Relaxed structures from a DFT study of CH2CH2I adsorbed on Ru(0001) precovered with 11.8 F per nm²

They can include metastable forms and reference structures, such as a clean host or a free molecule. Learned potentials proposed many of the starting structures, and made any amorphous part.

A slab (C2F12H4IRu64), relaxed in rev-vdW-DF2 with the first 32 atoms held:
83
Lattice="10.8425 0 0 -5.4212 9.3898 0 0 0 22.5" pbc="T T F"
Ru 0 1.565 6
Ru 2.711 1.565 6
Ru 5.421 1.565 6
Ru 8.132 1.565 6
Ru -1.355 3.912 6
Ru 1.355 3.912 6
Ru 4.066 3.912 6
Ru 6.777 3.912 6
Ru -2.711 6.26 6
Ru 0 6.26 6
Ru 2.711 6.26 6
Ru 5.421 6.26 6
Ru -4.066 8.607 6
Ru -1.355 8.607 6
Ru 1.355 8.607 6
Ru 4.066 8.607 6
Ru 1.355 0.783 8.138
Ru 4.066 0.783 8.138
Ru 6.777 0.783 8.138
Ru 9.487 0.783 8.138
Ru 0 3.13 8.138
Ru 2.711 3.13 8.138
Ru 5.421 3.13 8.138
Ru 8.132 3.13 8.138
Ru -1.355 5.477 8.138
Ru 1.355 5.477 8.138
Ru 4.066 5.477 8.138
Ru 6.777 5.477 8.138
Ru -2.711 7.825 8.138
Ru 0 7.825 8.138
Ru 2.711 7.825 8.138
Ru 5.421 7.825 8.138
Ru -0.009 1.567 10.297
Ru 2.698 1.56 10.269
Ru 5.418 1.568 10.259
Ru 8.128 1.569 10.268
Ru -1.353 3.919 10.284
Ru 1.354 3.915 10.286
Ru 4.048 3.923 10.305
Ru 6.77 3.913 10.258
Ru -2.709 6.281 10.258
Ru 0.004 6.256 10.285
Ru 2.709 6.262 10.283
Ru 5.418 6.271 10.264
Ru -4.066 8.611 10.287
Ru -1.375 8.598 10.262
Ru 1.347 8.607 10.281
Ru 4.059 8.619 10.289
Ru 4.082 0.788 12.296
Ru 6.765 0.791 12.302
Ru 9.46 0.795 12.329
Ru 2.656 3.055 12.345
Ru 5.49 3.089 12.314
Ru 8.108 3.127 12.31
Ru -0.008 3.183 12.347
Ru -1.399 5.509 12.332
Ru 6.785 5.462 12.29
Ru 2.657 7.81 12.326
Ru 5.4 7.781 12.338
Ru 1.393 0.821 12.366
Ru 1.331 5.497 12.398
Ru 4.106 5.57 12.35
Ru -2.736 7.848 12.386
Ru -0.061 7.837 12.351
F 4.029 3.96 13.786
F 0 0.023 13.879
F 6.74 2.422 13.929
F -1.341 2.47 13.905
F 2.634 9.33 13.93
F 1.894 1.921 14.04
F 0.842 4.279 13.99
F 2.166 6.541 14.025
F 4.702 6.799 14.023
F 4.378 1.231 14.159
F 6.688 5.127 14.175
F -1.484 5.307 14.233
C -3.022 7.78 14.538
H -3.026 6.692 14.676
H -4.028 8.166 14.765
I -0.008 7.919 15.048
H 3.328 0.134 15.507
C -2.083 8.432 15.496
H -2.209 8.025 16.512

A slab (C2F12H4IRu64), relaxed in rev-vdW-DF2 with the first 32 atoms held:
83
Lattice="10.8425 0 0 -5.4212 9.3898 0 0 0 22.5" pbc="T T F"
Ru 0 1.565 6
Ru 2.711 1.565 6
Ru 5.421 1.565 6
Ru 8.132 1.565 6
Ru -1.355 3.912 6
Ru 1.355 3.912 6
Ru 4.066 3.912 6
Ru 6.777 3.912 6
Ru -2.711 6.26 6
Ru 0 6.26 6
Ru 2.711 6.26 6
Ru 5.421 6.26 6
Ru -4.066 8.607 6
Ru -1.355 8.607 6
Ru 1.355 8.607 6
Ru 4.066 8.607 6
Ru 1.355 0.783 8.138
Ru 4.066 0.783 8.138
Ru 6.777 0.783 8.138
Ru 9.487 0.783 8.138
Ru 0 3.13 8.138
Ru 2.711 3.13 8.138
Ru 5.421 3.13 8.138
Ru 8.132 3.13 8.138
Ru -1.355 5.477 8.138
Ru 1.355 5.477 8.138
Ru 4.066 5.477 8.138
Ru 6.777 5.477 8.138
Ru -2.711 7.825 8.138
Ru 0 7.825 8.138
Ru 2.711 7.825 8.138
Ru 5.421 7.825 8.138
Ru -0.002 1.578 10.261
Ru 2.714 1.557 10.285
Ru 5.425 1.567 10.283
Ru 8.129 1.571 10.261
Ru -1.362 3.92 10.286
Ru 1.339 3.911 10.263
Ru 4.054 3.907 10.275
Ru 6.771 3.921 10.293
Ru -2.721 6.261 10.299
Ru -0.001 6.252 10.262
Ru 2.695 6.259 10.268
Ru 5.423 6.263 10.265
Ru -4.068 8.612 10.282
Ru -1.36 8.61 10.28
Ru 1.34 8.615 10.299
Ru 4.058 8.607 10.261
Ru 1.304 0.797 12.322
Ru 9.497 0.766 12.297
Ru -0.028 3.147 12.344
Ru 5.357 3.122 12.32
Ru 4.048 5.456 12.289
Ru 6.738 5.488 12.332
Ru -0.04 7.742 12.335
Ru 2.76 7.776 12.324
Ru 5.384 7.815 12.316
Ru -2.72 7.888 12.34
Ru 4.036 0.776 12.39
Ru 6.826 0.866 12.351
Ru 2.657 3.138 12.357
Ru 8.093 3.083 12.355
Ru -1.32 5.536 12.355
Ru 1.395 5.469 12.353
F 1.294 8.678 13.827
F -2.611 4.641 13.854
F 5.292 4.675 13.949
F -4.053 7.117 13.905
F 4.984 1.739 13.972
F 7.429 2.109 14.021
F -0.958 6.744 14.019
F 4.008 7.271 13.975
F -1.951 9.048 14.009
F 9.444 0.573 14.18
F 1.177 0.662 14.225
F -0.289 3.193 14.244
C 1.459 5.679 14.506
H 0.487 5.222 14.739
H 1.4 6.758 14.718
I 2.64 2.978 15.041
H 3.535 5.489 15.252
C 2.519 5.108 15.395
H 2.238 5.178 16.457
